{"formula": "K3MgZn2As3O12", "sg": "C2, No. 5", "xc": "DFT-r2SCAN", "E_mix (ref. KMgAsO4 and KZnAsO4, both I-4) [meV atom⁻¹]": 0.034}